BEEF-vdW on rev-vdW-DF2 geometries predicts that an ordered monolayer of the thiol C12H10S (R-SH → RS* + ½ H2, R = biphenyl-4-yl) on pristine (100) facet of Cu (5.26 molecules/nm², 2 per cell) (remark: not checked against measurements) has a work function of the uncoated surface of 4.74 eV.